DFT results

[SevenNet-l3i5 (machine-learned potential)] SrPd2InSn (P4/nmm): elastic constant C11 = 79.13 GPa, elastic constant C12 = 52.66 GPa, elastic constant C13 = 64.43 GPa, elastic constant C33 = 87.42 GPa, elastic constant C44 = 0.18 GPa
[MS0] La2ZnTiO6 (P21/c), S substituting for O (site 3 of 3), 1 in 24 (remark: doubtful: it includes the strain energy of another functional's geometry): substitution energy = 3.89 eV
[MS2] monoclinic ordered Mg₀.₅Cd₀.₅S (Cm) (remark: doubtful: it includes the strain energy of another functional's geometry): formation energy = -1.09 eV per atom
[DFT-r2SCAN] orthorhombic ordered Cd₀.₇₅Hg₀.₂₅Se (Amm2): elastic Debye temperature = 170.3 K
[DFT-HSE06] MgSbSe2I (C2/m): volume = 28.3 Å³ per atom
[DFT-PBEsol] rhombohedral Ba₄IrO₆ (R3̄c), Pt atom occupying an Ir lattice site, 1 in 4: substitution energy = 0.17 eV
[r²SCAN+D3(BJ)-ATM] Nb4AlGeC2 (P-6m2), Bi substituting for Ge, 25% Bi: density of states within about 0.4 eV of the Fermi level = 0.410 states/eV per atom
[HSE03] trigonal Ag₈Cu (P3̄1m), (0001) facet, 13.9 Å film: density of states within about 0.2 eV of the Fermi level = 0.288 states/eV per atom
[DFT-PBEsol] orthorhombic LuPd₂Si (Pnma), Bi atom occupying a Si lattice site, 1 in 8: density of states within about 0.4 eV of the Fermi level = 0.391 states/eV per atom
[DFT (LDA)] Rb2AgAuH6 (I4/mmm), (100) surface, 11.7 Å film: electron affinity = 2.31 eV
[DFT-HSE06] monoclinic ordered Ga₀.₂Al₀.₈As₀.₄Sb₀.₆ (Cm): volume = 26.6 Å³ per atom
[WC] tetragonal KAuTe₂ (P4/mbm), (100) facet, 4.0 Å film: theoretical band gap = 0.96 eV
[DFT-r2SCAN] rhombohedral InGaZnO₄ (R3m), H atom occupying a Ga lattice site, 1 in 4: net spin moment of the cell = 2 μB, largest spin moment on one atom = 0.206 μB
[optPBE-vdW] alpha-WP₂, Bi atom occupying a P lattice site (6-fold site), 1 in 24: density of states within about 0.4 eV of the Fermi level = 0.354 states/eV per atom
[DFT-PBEsol] orthorhombic MnB (Cmcm): formation energy = -0.55 eV per atom [measured: MnB (orthorhombic, Pnma): formation enthalpy -75.3 kJ/mol (298.15 K)]
[OFR2] Pd₆Sn₂Si, film with its surfaces parallel to the (101̄0) planes, about 12 Å thick (on the ordered crystal's own axes): theoretical band gap = 0.00 eV
[DFT-PBEsol] K2AgVCl6 (P-3m1), (10-10) surface, 17.8 Å film: surface energy = 0.09 J/m²
[DFT-r2SCAN] trigonal ordered In₀.₇₅Al₀.₂₅As₀.₅Sb₀.₅ (P3m1), Te atom occupying a Sb lattice site (site 2 of 2), 1 in 8: lattice constant a = 4.405 Å, lattice constant c = 14.54 Å, mean distance from the doped site to its 4 nearest neighbours = 2.902 Å, change in volume per atom = 0.820 %
[DFT-r2SCAN] Hf3InN (Cmcm), neutral Hf vacancy (15-fold site), 30-atom cell: density of states within about 0.4 eV of the Fermi level = 0.504 states/eV per atom
[MS0] rhombohedral K₂Na₂HgAs₂ (R3̄m), (112̄0) facet, 5.3 Å film: ionization potential = 3.03 eV
[DFT-PBEsol] monoclinic KAl₂NbO₆ (C2/c), (001) facet, 5.7 Å film: surface energy = 0.51 J/m²
[DFT-PBEsol] orthorhombic SnGe₁₃ (Imm2): density of states within about 0.4 eV of the Fermi level = 0.053 states/eV per atom
[DFT-r2SCAN] tetragonal SrRh₂As₂ (I4/mmm), Sn atom occupying an As lattice site, 1 in 10: substitution energy = 0.63 eV
[DFT-HSE06] trigonal ordered In₀.₅Al₀.₅P₀.₅Sb₀.₅ (P3m1): theoretical smallest direct gap = 0.460 eV, hole mass (harmonic mean over directions) = 0.205 m_e